Computed values

Ge dangling bond backed by two Si and one Ge near the interface of SiO2 on relaxed Si0.5Ge0.5(001), 0.9 Å into the Si0.5Ge0.5 from interface 1, total charge 0, reaction: Ge-H → H in one of that atom's back bonds / HISS + transition-state theory with a kT/h prefactor (remark: one path at one site in one model; the products have a lower arrangement; the same calculation in HSE06 missed its lab check) / log10 of the zero-point-corrected reverse rate per second (at 125 °C): 10.0 / log10 of the zero-point-corrected reverse rate per second (at 400 °C): 11.4
N vacancy close to the Al0.25Ga0.75N(0001)/Al2O3 interface, 0.9 Å into the Al0.25Ga0.75N from interface 2, the N face, (000-1), of Al0.25Ga0.75N against Al2O3, total charge +2, reaction: H in the N vacancy → the vacancy + H on a nearby anion / HISS + transition-state theory with a kT/h prefactor (remark: one path at one site in one model; the products have a lower arrangement; not checked against measurements) / log10 of the zero-point-corrected reverse rate per second (at 125 °C): 9.5 / log10 of the zero-point-corrected reverse rate per second (at 400 °C): 11.1
regular Si-O bond near the interface of SiO2 on relaxed Si0.25Ge0.75(001), 0.4 Å into the Si0.25Ge0.75 from interface 1, total charge 0, reaction: Si-O + H2 → Si-H + H-O / r2SCAN+rVV10 + transition-state theory with a kT/h prefactor (remark: one path at one site in one model; the products have a lower arrangement; not checked against measurements) / log10 of the zero-point-corrected reverse rate per second (at 125 °C): 3.9 / log10 of the zero-point-corrected reverse rate per second (at 400 °C): 7.8
SiO2 on strained Si0.75Ge0.25(110), lattice-matched in-plane to Si, Si dangling bond (backed by three Si, a centre of the Pb family) near the interface, 0.9 Å into the Si0.75Ge0.25 from interface 1, total charge 0, reaction: Si• + NH3 → Si-NH2 + H / LC-ωPBE + transition-state theory with a kT/h prefactor (remark: one path at one site in one model; the bonds that change differ from those named; the released atom ends up bonded, not free; the products have a lower arrangement; not checked against measurements) / log10 of the zero-point-corrected reverse rate per second (at 125 °C): 9.5 / log10 of the zero-point-corrected reverse rate per second (at 400 °C): 11.1
normal Si-Si bond close to the Si(001)/SiO2 interface in model 3, 1.6 Å into the Si from interface 1, total charge 0, reaction: Si-Si + H2S → Si-SH + H-Si / HSE06 + transition-state theory with a kT/h prefactor (remark: one path at one site in one model; an end point may not be fully relaxed; more than one step, with one saddle converged; the products have a lower arrangement; not checked against measurements) / log10 of the zero-point-corrected reverse rate per second (at 125 °C): -0.5 / log10 of the zero-point-corrected reverse rate per second (at 400 °C): 5.2
O dangling bond on an O with a single Hf neighbor near the interface of amorphous HfO2 on single-layer WSe2, 1.2 Å into the amorphous HfO2 from interface 1, total charge 0, reaction: O-H → bare O + H on a nearby anion / HSE06+D3(BJ) + transition-state theory with a kT/h prefactor (remark: one path at one site in one model; the atom ends bonded to another, not bare; not checked against measurements) / log10 of the zero-point-corrected reverse rate per second (at 125 °C): 7.3 / log10 of the zero-point-corrected reverse rate per second (at 400 °C): 9.9
In dangling-bond defect (two In–P back bonds, one In–O) in the interfacial region of HfO2 on In-terminated InP(001), 0.9 Å into the InP from interface 2, the lower cation-terminated (001) face of InP against HfO2, total charge 0, reaction: In-H → bare In + H in a nearby bond / HSE06 + transition-state theory with a kT/h prefactor (remark: one path at one site in one model; the atom ends bonded to another, not bare; the bonds that change differ from those named; the products have a lower arrangement; not checked against measurements) / log10 of the zero-point-corrected reverse rate per second (at 125 °C): 2.9 / log10 of the zero-point-corrected reverse rate per second (at 400 °C): 7.2
dangling bond on an As atom bonded to two Ga and one As, near the interface of Al2O3 deposited on the As-terminated GaAs(001) surface, 1.6 Å into the GaAs from interface 2, the lower As-terminated (001) face of GaAs against Al2O3, total charge 0, reaction: As-H → H in one of that atom's back bonds / HSE06 + transition-state theory with a kT/h prefactor (remark: one path at one site in one model; the bonds that change differ from those named; not checked against measurements) / log10 of the zero-point-corrected reverse rate per second (at 125 °C): -1.4 / log10 of the zero-point-corrected reverse rate per second (at 400 °C): 4.6
O vacancy near where Al2O3 meets the cation-terminated (001) face of In0.5Ga0.5As, 0.0 Å into the amorphous Al2O3 from interface 2, the lower cation-terminated (001) face of In0.5Ga0.5As against Al2O3, total charge +1, reaction: H in the O vacancy → the vacancy + H on a nearby anion / HSE06 + transition-state theory with a kT/h prefactor (remark: one path at one site in one model; the products have a lower arrangement; not checked against measurements) / log10 of the zero-point-corrected reverse rate per second (at 125 °C): 5.3 / log10 of the zero-point-corrected reverse rate per second (at 400 °C): 8.7
near-interfacial V_O in model 2 of an amorphous HfO2/SiO2 bilayer, both layers amorphous, 2.6 Å into the amorphous HfO2 from interface 1, total charge 0, reaction: the O vacancy + H2 → 2 H on its cations / HISS + transition-state theory with a kT/h prefactor (remark: one path at one site in one model; the products have a lower arrangement; not checked against measurements) / log10 of the zero-point-corrected reverse rate per second (at 125 °C): -19.9 / log10 of the zero-point-corrected reverse rate per second (at 400 °C): -6.2
near-interface O vacancy in polar-face SiO2/4H-SiC interface model 4, 3.3 Å into the amorphous SiO2 from interface 1, the Si face, (0001), of 4H-SiC against SiO2, total charge 0, reaction: Si-Si + a free H atom → Si• + H-Si, or a bridge of H / LC-ωPBE + transition-state theory with a kT/h prefactor (remark: one path at one site in one model; may include a change elsewhere in the stack; not checked against measurements) / log10 of the zero-point-corrected reverse rate per second (at 125 °C): -15.7 / log10 of the zero-point-corrected reverse rate per second (at 400 °C): -3.8
N dangling bond (backed by two Si) near the interface of Si4O5N2 on Si(001), 3.7 Å into the amorphous Si4O5N2 from interface 2, total charge +1, reaction: N-H → bare N + H on a nearby anion / r2SCAN + transition-state theory with a kT/h prefactor (remark: one path at one site in one model; the products have a lower arrangement; a carrier stays in the bands, so the reacting atoms have another charge; not checked against measurements) / log10 of the zero-point-corrected reverse rate per second (at 125 °C): 9.4 / log10 of the zero-point-corrected reverse rate per second (at 400 °C): 11.1